Calculated properties

- IrN2 (No. 14), -0.75% axial strain in the [100] direction: HSE longest N–X distance (X = first-shell neighbor) 1.414 angstrom, mean transverse normal strain 0.126 %
- ScInGa2N4 (No. 10), +1% axial strain in the [001] direction: r²SCAN longest N–X distance (X = first-shell neighbor) 2.293 angstrom, mean transverse normal strain -0.269 %
- Y2C3N6 (No. 12), (001) biaxial strain, ε = -1.2%: r²SCAN longest N–X distance (X = first-shell neighbor) 1.240 angstrom, ε⊥ (normal to the (001) plane) 0.434 %
- wurtzite-derived Mg2SbN3: r²SCAN longest N–X distance (X = first-shell neighbor) 2.160 angstrom
- TaN2F4 (P-1): rVV10 longest N–X distance (X = first-shell neighbor) 1.105 angstrom
- GeSiN2O (No. 8), (001) biaxial strain, ε = +1.5%: r²SCAN longest N–X distance (X = first-shell neighbor) 1.848 angstrom, ε⊥ (normal to the (001) plane) -0.937 %
- CBrN (No. 59), at 4 gigapascals: HSE06+D3 longest N–X distance (X = first-shell neighbor) 1.155 angstrom, relative change in volume ΔV/V0 -25.00 %
- InGa2N3 (Imm2), at 5 GPa: GGA-PBEsol longest N–X distance (X = first-shell neighbor) 2.134 angstrom, relative change in volume ΔV/V0 -2.742 %